## In3AlSb2As2 in R3m
PBE results
ρ: 5.069 g cm⁻³
average nearest-neighbor distance: 2.675 angstrom
cell parameter a: 4.453 angstrom
unit cell dimension c: 43.76 angstrom
average distance from the Sb site to its 4 nearest neighbors: 2.812 angstrom

## Zr2SiN4 in I-42d
PBEsol results
ρ: 5.072 g cm⁻³
average nearest-neighbor distance: 1.841 angstrom
cell parameter a: 7.248 angstrom
unit cell dimension c: 6.645 angstrom
average distance from the Zr site to its 4 nearest neighbors: 2.123 angstrom

## orthorhombic ordered Ga0.6Al0.4P in Imm2
PBEsol results
ρ: 3.426 g cm⁻³
average nearest-neighbor distance: 2.358 angstrom
cell parameter a: 3.858 angstrom
b-axis lattice constant: 19.28 angstrom
unit cell dimension c: 5.447 angstrom
average distance from the P site to its 4 nearest neighbors: 2.361 angstrom

## hexagonal Ge2Sb2Te5 in P-3m1
r2SCAN+rVV10 results
ρ: 6.308 g cm⁻³
average nearest-neighbor distance: 2.979 angstrom
cell parameter a: 4.248 angstrom
unit cell dimension c: 17.29 angstrom
average distance from the Sb site to its 6 nearest neighbors: 3.085 angstrom
experiment: density 6.35 g/cm³ (trigonal, single crystal, X-ray density), a = 4.225, c = 17.239 Å (hexagonal)

## SnGe2S3 in P-3m1
PBE results
ρ: 4.624 g cm⁻³
average nearest-neighbor distance: 2.760 angstrom
cell parameter a: 3.928 angstrom
unit cell dimension c: 9.676 angstrom
average distance from the S site to its 6 nearest neighbors: 2.785 angstrom

## rhombohedral Cu2CdZn2O5 (copper cadmium zinc oxide) in R3m
PBE results
ρ: 5.786 g cm⁻³
average nearest-neighbor distance: 2.007 angstrom
cell parameter a: 3.293 angstrom
unit cell dimension c: 41.29 angstrom
average distance from the Cu site to its 4 nearest neighbors: 1.993 angstrom

## orthorhombic YInAl2N4 (yttrium indium aluminum nitride) in Pmm2
PBEsol results
ρ: 5.943 g cm⁻³
average nearest-neighbor distance: 2.106 angstrom
cell parameter a: 3.075 angstrom
b-axis lattice constant: 4.556 angstrom
unit cell dimension c: 6.258 angstrom
average distance from the In site to its 6 nearest neighbors: 2.317 angstrom

## cubic double perovskite CoPb2TeO6, under biaxial strain of +3% in the (001) plane
PBE results
remark: not the ground state
ρ: 8.562 g cm⁻³
average nearest-neighbor distance: 2.139 angstrom
shortest bond length from Pb to its first coordination sphere: 2.855 angstrom
longest Pb–X distance (X = first-shell neighbor): 2.942 angstrom
strain perpendicular to the (001) plane: -3.311 %
experiment: unstrained CoPb2TeO6 (cubic, Fm-3m): density 8.994 g/cm³ (single crystal, X-ray density from cell)

## ZnSnO2 in P4mm
PBE+D3(BJ) results
ρ: 5.351 g cm⁻³
average nearest-neighbor distance: 2.076 angstrom
cell parameter a: 3.888 angstrom
unit cell dimension c: 4.436 angstrom
average distance from the Zn site to its 4 nearest neighbors: 2.021 angstrom

## tetragonal RbAgSe (rubidium silver selenide) in I4/mmm
PBE results
ρ: 3.551 g cm⁻³
average nearest-neighbor distance: 2.807 angstrom
cell parameter a: 12.14 angstrom
unit cell dimension c: 6.912 angstrom
average distance from the Se site to its 2 nearest neighbors: 2.479 angstrom

## trigonal TiWS3Se in P3m1
PBE+D3(BJ) results
ρ: 6.120 g cm⁻³
average nearest-neighbor distance: 2.435 angstrom
cell parameter a: 3.256 angstrom
unit cell dimension c: 12.02 angstrom
average distance from the Ti site to its 6 nearest neighbors: 2.414 angstrom

## monoclinic ordered NiGe0.4Si0.6 in C2/m
PBEsol results
ρ: 6.975 g cm⁻³
average nearest-neighbor distance: 2.335 angstrom
cell parameter a: 14.42 angstrom
b-axis lattice constant: 3.733 angstrom
unit cell dimension c: 4.657 angstrom
β (conventional cell): 96.81 degrees

## tetragonal CsCuVN2 (cesium copper vanadium nitride) in P-4m2
PBEsol results
ρ: 5.528 g cm⁻³
average nearest-neighbor distance: 2.180 angstrom
cell parameter a: 3.506 angstrom
unit cell dimension c: 6.731 angstrom
average distance from the Cs site to its 6 nearest neighbors: 3.143 angstrom

## FeRhNi2 in R-3m
PBEsol results
ρ: 9.873 g cm⁻³
cell parameter a: 2.556 angstrom

## InAg2BiSb2 in R3m
PBE results
ρ: 7.912 g cm⁻³
average nearest-neighbor distance: 2.957 angstrom
cell parameter a: 4.873 angstrom
unit cell dimension c: 23.98 angstrom
mean first-shell distance at the Ag site: 2.986 angstrom

## orthorhombic Zr3SiO8 in Pmm2
LDA results
ρ: 5.743 g cm⁻³
average nearest-neighbor distance: 1.917 angstrom
cell parameter a: 3.558 angstrom
b-axis lattice constant: 6.684 angstrom
unit cell dimension c: 5.225 angstrom
average distance from the Si site to its 4 nearest neighbors: 1.816 angstrom